When SnGeCS [R3m, No. 160] is calculated with PBE+D3(BJ), the ΔE$_f$ is 0.59 eV/atom. When tetragonal SmCo8NiGa2 [I41/amd] is calculated with GGA-PBE, the ΔE$_f$ is -0.14 eV/atom. When AgYSe$_2$ [P3m1, No. 156] is calculated with r2SCAN meta-GGA (remark: doubtful: it includes the strain energy of another functional's geometry), the ΔE$_f$ is -1.25 eV/atom. We ran optB88-vdW on Ge$_2$SbAsTe$_5$ [P3m1, No. 156] and found that its ΔE$_f$ is -0.08 eV/atom. We ran PBE+U on RbMnZn$_3$F$_9$ [P$\bar{6}$c2, No. 188] and found that its ΔE$_f$ is -2.72 eV/atom. We ran GGA-PBE on Y$_2$GaN$_3$ [Cm, No. 8] and found that its ΔE$_f$ is -1.12 eV/atom. We ran rev-vdW-DF2 on Sn3Pb3C4Ge2 [P3m1] and found that its ΔE$_f$ is 0.96 eV/atom. When ScAlCO [R$\bar{3}$m, No. 166] is calculated with LAK (remark: doubtful: it includes the strain energy of another functional's geometry), the ΔE$_f$ is -1.93 eV/atom.